Calculated properties

monoclinic Cd2Zn2Te3Se (C2, No. 5) was studied in r²SCAN+rVV10, without spin-orbit coupling, over all directions, where its CBM effective mass equals 0.11 m_0.
Within r²SCAN+rVV10, orthorhombic Dy3NSe3 (Pnma, No. 62) is found to have a CBM effective mass of 0.47 m_0.
Within HSE06 with spin-orbit coupling where it matters, over all directions, orthorhombic Ho3GaO6 (Cmc21, No. 36) (remark: without spin-orbit coupling) is found to have a CBM effective mass of 0.44 m_0.
β-Al2TiO5 (Cmcm, No. 63) was studied in r²SCAN+rVV10, where its CBM effective mass equals 2.89 m_0.
Within r²SCAN+rVV10, monoclinic In2Si2O7 (C2/m, No. 12) is found to have a CBM effective mass of 0.39 m_0.
Ge2SiS6 (Ibam) was studied in r²SCAN, without spin-orbit coupling, over all directions, where its CBM effective mass equals 0.77 m_0.
tetragonal Hf3GeO8 (I-42m, No. 121) was studied in HSE06 with spin-orbit coupling where it matters, over all directions, where its CBM effective mass equals 1.40 m_0.
Within r²SCAN+rVV10, MgZn4O5 (P3m1) is found to have a CBM effective mass of 0.29 m_0.
hexagonal InGaO3 was studied in r²SCAN+rVV10, without spin-orbit coupling, over all directions, where its CBM effective mass equals 0.23 m_0.
Within r²SCAN+rVV10, tetragonal Cd3SiO5 (P4/nmm, No. 129) is found to have a CBM effective mass of 0.29 m_0.
Ca4Bi2O (I4/mmm) was studied in r²SCAN+rVV10, where its CBM effective mass equals 0.26 m_0.
chalcopyrite BeSnAs2 was studied in r²SCAN+rVV10, where its CBM effective mass equals 0.32 m_0.